Simulation summary

Calculations on gaseous Ru(iPr-amd)2 (iPr-amd: N,N'-diisopropylacetamidinato) with PBE0-D3(BJ) yield a d$_{min}$(Ru-N), central atom to ligand of 2.071 Å, a longest center-to-ligand Ru-N distance of 2.082 Å, an IAO atomic charge at the Ru center of 0.68 e and an atoms-in-molecules (AIM) charge of the central Ru atom of 0.98 e.
Calculations on gaseous Ru(nacnac)2 (nacnac: N,N'-dimethyl-2,4-pentanediiminato) with PBE0-D3(BJ) (remark: a ground state's spin is unsure) yield a d$_{min}$(Ru-N), central atom to ligand of 1.967 Å, a longest center-to-ligand Ru-N distance of 1.982 Å, an IAO atomic charge at the Ru center of 0.67 e and an atoms-in-molecules (AIM) charge of the central Ru atom of 1.02 e.